- AuRhS2 (space group R-3m): DFT-r2SCAN formation energy -0.52 eV/atom